* Ru(CH3NC(CH3)NCH2)(Me-amd)(CO)2 adsorbed on Ru(10-11), Me-amd: N,N'-dimethylacetamidinate: rev-vdW-DF2 (remark: this method missed its lab check) E_form (ref. Ru(s), CH4(g), NH3(g), H2O(g), H2(g)) 7.84 eV
* SiClI2(ads) on Si-terminated MoSi2(112), tetragonal phase: optB88-vdW//rev-vdW-DF2 (remark: the same calculation in rev-vdW-DF2 missed its lab check) formation energy ΔEf with respect to gaseous HCl, SiH4, HI and H2 -3.60 eV
* CHCHCHCCO/Cu(111): optB88-vdW//rev-vdW-DF2 (remark: the same calculation in rev-vdW-DF2 missed its lab check) E_f [CH4(g)/H2O(g)/H2(g) reference] 7.97 eV
* one N atom replacing one O atom in amorphous In-Ga-Zn oxide (In:Ga:Zn atomic ratio 2:1:3), at an O site originally bonded to In at 2.05 Å, Zn at 2.16 Å, In at 2.28 Å, In at 2.29 Å, Fermi level at the conduction band minimum, against ½N2 and ½O2: HISS (remark: a learned potential made the glass; not checked against measurements, and a related check on crystals missed; a single hole may be bound too weakly; one site in one model) formation energy of the defect in the 0 charge state 4.93 eV
* interstitial Cl in amorphous Ga-Zn oxide (Ga:Zn = 2:1), at a site where it rests at charge -1 as a chloride ion, with Cl bonded to Zn at 2.29 Å, Ga at 2.42 Å, Fermi level at the conduction band minimum, against ½Cl2: HSE06 (remark: a learned potential made the glass; not checked against measurements; one site in one model) formation energy of the defect in the -1 charge state -1.08 eV
* F-for-O substitution in amorphous In-Ga oxide with 1 In to every 2 Ga, n-type limit (EF at the CBM), ½F2 and ½O2 reservoirs, O site with pre-defect bonds Ga–O 1.93, 1.95, 1.97 Å and In–O 2.15 Å: HSE06 (remark: a learned potential made the glass; not checked against measurements; one site in one model; may include the glass's own relaxation) formation energy of the defect in the +1 charge state -0.78 eV
* hydrogen interstitial near the interface between orthorhombic Hf0.5Zr0.5O2(100) and amorphous SiO2, 2.7 Å into the amorphous SiO2 from interface 2, bonded to 1 O at charge +1, bonded to 1 Si + 1 Zr at charge -1, Fermi level at the VBM of orthorhombic Hf0.5Zr0.5O2, against H2 molecules: HSE06 (remark: one site in one model; not checked against measurements) formation energy, charge state 0 2.27 eV
* oxygen monovacancy in the near-interface region of nitrogen-incorporated SiO2 on the 4H-SiC polar faces, 5.4 Å into the amorphous SiO2 from interface 2, the C face, (000-1), of 4H-SiC against nitrided SiO2, at a site bonded to 2 Si, Fermi level at the VBM of 4H-SiC, against O2 molecules: r2SCAN (remark: one site in one model; a lower state of another sort isn't counted; not converged with the cell's size; not checked against measurements) formation energy, charge state +2 5.40 eV
* interstitial O in amorphous Ga-Zn oxide (Ga:Zn = 1:5), at a site where it rests at charge 0 as a peroxide ion, with O bonded to Zn at 2.03 Å, Zn at 2.04 Å, and O bonded to Zn at 1.90 Å, Zn at 2.16 Å, Fermi level at the conduction band minimum, against ½O2: HISS (remark: a learned potential made the glass; not checked against measurements, and a related check on crystals missed; a single hole may be bound too weakly; one site in one model) formation energy of the defect in the -1 charge state -0.85 eV
* CH2C(CH2)NCCHN adsorbed on Ni-terminated δ-Ni2Si(100) (axes b < a < c): optB88-vdW//rev-vdW-DF2 (remark: the same calculation in rev-vdW-DF2 missed its lab check) E_f [CH4(g)/NH3(g)/H2(g) reference] 6.38 eV
* N on O's site in amorphous In-Zn oxide (In:Zn = 1:1), mean over 5 sites with 1 In + 3 Zn around the defect's anion, Fermi level at the conduction band minimum, against ½N2 and ½O2: HSE06 (remark: a learned potential made the glass; not checked against measurements, and a related check on crystals missed) formation energy of the defect in the -1 charge state 4.22 eV
* interstitial N2 molecule in InGaZnO4 (amorphous, 3 K/ps cooling), site beside a cavity, molecular N2 when q = 0, no metal–N bond at either end, n-type limit with EF at the CBM, vs. N2 gas: HISS (remark: a learned potential made the glass; not checked against measurements; without dispersion; one site in one model) formation energy of the defect in the 0 charge state 1.03 eV
* single Mo vacancy at the bcc-Mo(211) surface, larger 165-site slab cell, bulk-terminated surface: RPBE (remark: not checked against measurements) ΔEf (bulk reference) 0.73 eV
* N-for-O substitution in amorphous In-Ga oxide with 1 In to every 1 Ga, where the host O had bonds of 1.83 Å to Ga and 2.11 and 2.16 Å to In, Fermi level at the bottom of the conduction band, with respect to 1/2 N2 and 1/2 O2: r2SCAN (remark: a learned potential made the glass; not checked against measurements, and a related check on crystals missed; one site in one model) formation energy of the defect in the +1 charge state 5.37 eV, formation energy of the defect in the -1 charge state 4.06 eV
* AlF2 on the mixed aluminum/cobalt-terminated CoAl (110) surface: rev-vdW-DF2 (remark: this method missed its lab check) reaction energy of formation from solid aluminum, gaseous HF and gaseous H2 -4.18 eV
* CH2CHC on the Ni/Si-terminated NiSi(010) surface (b < a < c setting): optB88-vdW//rev-vdW-DF2 (remark: the same calculation in rev-vdW-DF2 missed its lab check) formation energy with CH4(g) and H2(g) as reference states 2.43 eV
* O vacancy near the interface of amorphous HfO2 on one-layer WSe2, depth 5.0 Å in a-HfO2 from interface 2, 3-fold Hf-coordinated site, EF = EV(1L-WSe2), O2 molecule as reference: HSE06+D3(BJ) (remark: one site in one model; the defect moves or rebonds away from this site; a lower structure may be missing; not checked against measurements) formation energy, charge state +2 2.77 eV
* one N atom replacing one O atom in amorphous In-Ga-Zn oxide (In:Ga:Zn atomic ratio 4:2:3), O site originally coordinated by three In at 2.05, 2.10 and 2.11 Å, Fermi level at the CBM, relative to ½N2 and ½O2: DD-PBE0 (remark: a learned potential made the glass; not checked against measurements, and a related check on crystals missed; one site in one model) formation energy of the defect in the +1 charge state 6.00 eV, formation energy of the defect in the -1 charge state 4.01 eV
* NH2 adsorbed on Ir(111) precovered with 1.9 acac per nm², 1.61 nm² cell, acac: acetylacetonate: RPBE//rev-vdW-DF2 (remark: the same calculation in rev-vdW-DF2 missed its lab check on clean surfaces) formation energy with NH3(g) and H2(g) as reference states 0.17 eV
* CH2C/Ni(111): r2SCAN+rVV10//rev-vdW-DF2 (remark: the same calculation in rev-vdW-DF2 missed its lab check) formation energy with CH4(g) and H2(g) as reference states 2.31 eV
* N-for-O substitution in amorphous In-Zn oxide with 2 In to every 1 Zn, n-type limit (EF at the CBM), ½N2 and ½O2 reservoirs, O site with pre-defect bonds to In of 2.13, 2.17, 2.18 and 2.24 Å: r2SCAN (remark: a learned potential made the glass; not checked against measurements, and a related check on crystals missed; one site in one model) formation energy of the defect in the +1 charge state 4.69 eV
* SiC adspecies on the Si termination of Mo3Si(110): optB88-vdW//rev-vdW-DF2 (remark: the same calculation in rev-vdW-DF2 missed its lab check) E_f [CH4(g)/SiH4(g)/H2(g) reference] 1.54 eV
* CH3C(C)O adspecies on the Al termination of RuAl(100): RPBE//rev-vdW-DF2 (remark: the same calculation in rev-vdW-DF2 missed its lab check) E_f [CH4(g)/H2O(g)/H2(g) reference] 3.36 eV
* one F atom replacing one O atom in amorphous In-Ga-Zn oxide (In:Ga:Zn atomic ratio 10:1:1), at an O site with original bond lengths of 1.86 and 1.87 Å (Ga–O) and 1.97 Å (Zn–O), EF at the CBM, relative to ½F2 and ½O2: r2SCAN (remark: a learned potential made the glass; not checked against measurements; one site in one model) formation energy of the defect in the +1 charge state -1.50 eV
* one Cl atom replacing one O atom in amorphous In-Ga-Zn oxide (In:Ga:Zn atomic ratio 2:1:1), O site with d(O–Zn) = 1.94 Å and d(O–In) = 2.12, 2.14, 2.19 Å in the defect-free cell, εF at CBM, μ = ½E(Cl2) and ½E(O2): r2SCAN (remark: a learned potential made the glass; not checked against measurements; one site in one model; includes a lasting rearrangement of the glass) formation energy of the defect in the +1 charge state 1.67 eV
* CFC(O)O/Rh(211): rev-vdW-DF2 (remark: this method missed its lab check) formation energy ΔEf with respect to gaseous H2O, CH4, HF and H2 3.26 eV
* AlFI adspecies on the Al termination of Al3Ti(110): rev-vdW-DF2 (remark: this method missed its lab check) formation energy taking Al(s), HF(g), HI(g) and H2(g) as the reference states -3.68 eV
* Al(acac)Cl adsorbed on Al/Rh-terminated RhAl(110), acac: acetylacetonate: optB88-vdW//rev-vdW-DF2 (remark: the same calculation in rev-vdW-DF2 missed its lab check) E_form (ref. Al(s), CH4(g), H2O(g), HCl(g), H2(g)) 0.13 eV
* NH2/Pt(111): RPBE//rev-vdW-DF2 (remark: the same calculation in rev-vdW-DF2 missed its lab check) formation energy with NH3(g) and H2(g) as reference states 0.44 eV
* amorphous indium gallium zinc oxide (In:Ga:Zn = 1:2:1 in atomic ratio) with interstitial chlorine, site where it sits as a chloride ion in charge state -1, Cl bonded to two In atoms at 2.57 and 2.82 Å, EF at the CBM, relative to ½Cl2: HSE06 (relaxed in HSE06) (remark: a learned potential made the glass; not checked against measurements; one site in one model) formation energy of the defect in the -1 charge state -1.16 eV
* Hf(NH3)Br4 adsorbed on Hf/N-terminated HfN(100): r2SCAN+rVV10//rev-vdW-DF2 (remark: the same calculation in rev-vdW-DF2 missed its lab check; the program warned about an electronic state) formation energy taking Hf(s), HBr(g), NH3(g) and H2(g) as the reference states -12.24 eV
* Mo(HI)NI2 adsorbed on Mo/N-terminated β-Mo2N(001): r2SCAN+rVV10//rev-vdW-DF2 (remark: the same calculation in rev-vdW-DF2 missed its lab check; some starts fell apart, so it may be short-lived) formation energy taking Mo(s), HI(g), NH3(g) and H2(g) as the reference states -4.44 eV